crystal & space group & case & method & result & lab value \\
\hline
MnPt3 & P4/mmm & - & r²SCAN & DOS near E$_{F}$ (about ±0.4 eV) 0.834 states/eV per atom; largest local spin magnetic moment μ$_{spin}$ 3.924 μB & MnPt3 (phase not stated): ordered moment = 3.6 μB (for Mn, 77 K, atomically ordered) \\
TiNi$_{3}$Si$_{2}$ & C2/m & keeping the ZrNi$_{3}$Si$_{2}$ lattice & r²SCAN & DOS near E$_{F}$ (about ±0.4 eV) 0.655 states/eV per atom & - \\